| crystal | system | functional | remark | result |
|---|---|---|---|---|
| O in place of one Co atom 4.0 Å below the ferromagnetic Co(0001) surface | O relaxes off the site | RPBE on rescaled rev-vdW-DF2 geometries | the same calculation in rev-vdW-DF2 missed its lab check on pure metals | ΔE_subst with H2O(g) → O + H2(g) as the O source and ferromagnetic Co(s) as the Co sink 3.37 eV |
| the Si vacancy on Os/Si-terminated CsCl-type OsSi(110) | ideal cut | r2SCAN | not checked against measurements; this ideal face wouldn't be stable in equilibrium; uses lower magnetic states in which it wasn't relaxed | E_f^eff at 300 °C (relative to stoichiometric bulk) 2.76 eV |
| Si(001)-(2×1)-Cl surface | reaction SiH4(g) + Cl* → H* + SiH3Cl(g) (exchange with a surface group; the two bonds swap partners) at a surface Ge atom next to Ge, 2.36 nm² supercell | rev-vdW-DF2//r2SCAN+rVV10 | not checked against measurements; a higher saddle may lie on the way; includes a rearrangement after desorption; other bonds change too; the saddle covers only a later part of the step | overall activation energy, largest rise from any state to a later one, with desorption included 1.29 eV |
| amorphous ternary oxide containing indium and zinc in a mole ratio of 2 to 1 | O atom (bonded to 1 In and 3 Zn; 2.97 Å from the defect) at an O vacancy holding one H (charge +1; as H on metal; the missing O was bonded to 2 In and 2 Zn; nearest metals In at 2.1 Å, Zn at 2.2 Å, Zn at 2.6 Å, In at 2.6 Å and Zn at 3.3 Å) | HSE06 on r2SCAN geometries | such values missed their lab check; a learned potential made the glass | C_Q(¹⁷O) -0.89 MHz |
| ruthenium cluster (n = 4) on a bare IrO2(110) substrate | unreacted adsorbed state | PBEsol | the same calculation in r2SCAN+rVV10 missed its lab check; the thin slab distorts | energy of the heaped or upright form less the flat-lying form 1.47 eV |
| gas-phase reaction ReI5 → ReI4 + I | - | CCSD(T)//PBE0-D3(BJ) | a ground state's spin is unsure | enthalpy of bond dissociation at 298 K 133.1 kJ mol⁻¹ |
| clean α-Al2O3(0001) surface | C atom (bonded to 2 H, N and C; one of 4 alike) of intact adsorbed Hf(NEtMe)4, coverage 0.73 × 10¹⁴ cm⁻² | HSE06 ΔSCF on r2SCAN+rVV10 geometries | its lab check passed, but had no case like this | binding energy E_b of the carbon 1s level with respect to the vacuum level of the surface without adsorbates (calibrated to one measured line) 290.56 eV |
| InGaZnO4 in a low-density amorphous state at 5.24 g/cm³ | O atom (bonded to 1 In and 2 Ga; 2.97 Å from the defect) at an O vacancy (charge +2; the missing O was bonded to 2 Ga and 1 Zn; nearest metals Zn at 1.7 Å, Ga at 2.6 Å, Ga at 2.8 Å, Ga at 3.6 Å and Ga at 3.7 Å) | r2SCAN | not checked against measurements; a learned potential made the glass; includes a lasting rearrangement of the glass; without the cell's charged background, about 0.2 eV higher per unit of positive charge; with the core hole its sign may differ | O 1s BE shift (initial state only) vs. mean O BE of the defect-free film 0.57 eV; initial-state contribution to the O 1s binding energy shift, referenced to the same atom with no defect present 0.28 eV |